Computed values

Calculations on tetragonal PdRuSc₂ [P4/mmm, No. 123] with rev-vdW-DF2 yield a calculated band-gap energy of 0.00 eV. With r²SCAN+SOC, we obtain for Sc2Cu2In [P4/mbm] a N(E) within ~0.2 eV of EF of 0.708 states/eV per atom. Calculations on Hf substituting for Zr (site 1 of 2) in Zr3In [I4/mmm] (1 in 27) with r²SCAN yield an a-axis length of 4.369 Å, a unit-cell parameter c of 9.431 Å, an average of the 12 shortest interatomic distances from the doping site of 3.166 Å and a lattice volume change on a per-atom basis of -0.147 %. Calculations on a Pb-on-In substitution (4-fold site) in cubic In₇Ni₃ [Im-3m, No. 229] (1 in 28) with r²SCAN+rVV10+SOC (remark: doubtful: it includes the strain energy of another functional's geometry) yield a substitution energy of 0.48 eV. Calculations on a S-on-As substitution (site 1 of 4) in rhombohedral Al₄CdAs₄Se [R3m, No. 160] (1 in 16) with PET-OMat-S (machine-learned potential) yield a substitution energy of -0.32 eV. Calculations on cubic ordered Zr₃In₀.₅Al₀.₅ [Pm-3, No. 200] with rMS-RPBEl yield a N(E) within ~0.4 eV of EF of 1.113 states/eV per atom. With SCAN+rVV10, we obtain for a (010)-oriented surface of orthorhombic Rh₃Zr₂Hf [Immm, No. 71] (8.7 Å film) a calculated band-gap energy of 0.00 eV. With GGA-PBEsol, we obtain for monoclinic ordered Ag₂CdSn₀.₅Ge₀.₅S₄ [Pm, No. 6] a V/N of 23.0 Å^3/atom. With GGA-PBEsol, we obtain for a Fe-on-Ru substitution in orthorhombic RuTaP [Pnma, No. 62] (1 in 8) a substitution energy of -0.17 eV. Calculations on a (110)-oriented surface of monoclinic SrSbS₂I [P2₁/m, No. 11] (8.4 Å film) with HSE06 (remark: doubtful: the cells may differ in a second way, such as a distortion that only some of them made, so their differences needn't come from the stated change) yield a specific surface energy of 0.10 J m-2. With GGA-PBEsol, we obtain for a neutral In antisite on the Ru site (next to 4 In, 6 Ru and 4 Zr) in tetragonal InRu₃Zr₂ [P4/mmm, No. 123] (24-atom cell) a N(E) within ~0.4 eV of EF of 0.352 states/eV per atom. Calculations on a (110)-oriented surface of tetragonal ordered Ta₀.₅Nb₀.₅W₀.₅Mo₀.₅ [P4mm, No. 99] (11.3 Å film) with r²SCAN yield a specific surface energy of 2.90 J m-2. With r²SCAN+SOC, we obtain for monoclinic W₂Ta₃Hf₃C₈ [P2/m, No. 10] (remark: doubtful: it includes the strain energy of another functional's geometry) an excess enthalpy over a mechanical mixture of R-3m Ta₃WC₄ and R-3m Hf₃WC₄ of -8.729 meV per atom. Calculations on the (100) surface of Mg2Ir2Si [P4/mbm] (12.2 Å film) with rev-vdW-DF2 yield a vacuum work function of 4.22 eV. With r²SCAN+D3(BJ), we obtain for a Na-on-Sc substitution in scheelite scandium orthovanadate (1 in 4) a total magnetization of the cell of 2 Bohr magnetons and a largest local spin magnetic moment μ_spin of 0.495 Bohr magnetons. Calculations on hexagonal ordered V₂In₀.₅Al₀.₅C [P-6m2, No. 187] with PET-OMAD-S (machine-learned potential) yield a V/N of 12.3 Å^3/atom. Calculations on the (110) surface of Ca2Ta2O7 [C2/m] (10.9 Å film) with AM05 yield an ionization energy of 6.20 eV. With rev-vdW-DF2, we obtain for La6AgGa [C2/m] a N(E) within ~0.4 eV of EF of 1.105 states/eV per atom. Calculations on a neutral Ga vacancy defect (site 2 of 2) in tetragonal Al₁₂Ga₃Zn [P4/mmm, No. 123] (32-atom cell, from the pure elements) with GGA-PBEsol (remark: doubtful) yield an E_form of 0.55 eV. Calculations on monoclinic AlInS₃ [C2/m, No. 12] with PBEsol+D3(BJ) yield a calculated Eg (direct) of 1.696 eV. With PBEsol+DMFT, we obtain for hexagonal AlNi₅ [P-62m, No. 189] a largest paramagnetic-state d-shell local moment at long times of 0.190 Bohr magnetons and a max. instantaneous d moment of 1.018 Bohr magnetons. Calculations on a (100)-oriented surface of tetragonal Ru₃W [I4/mmm, No. 139] (9.5 Å film) with GGA-PBEsol yield a specific surface energy of 3.50 J m-2. With HSE06, we obtain for a Sn-on-In substitution (site 1 of 7) in a sheet of ordered In₀.₈₇₅Ga₀.₁₂₅Se₀.₆₂₅S₀.₃₇₅ (1 in 14) a calculated widest DOS gap near the Fermi level EF of 1.686 eV and a calculated energy separation between the highest filled and lowest empty states of 0.000 eV. With HSE06, we obtain for a neutral Sn vacancy (next to 1 Ge and 3 Sn) in Sn2GeSi [P63mc] (32-atom cell, from the pure elements) (remark: doubtful: it includes the strain energy of another functional's geometry) an E_form of 1.15 eV.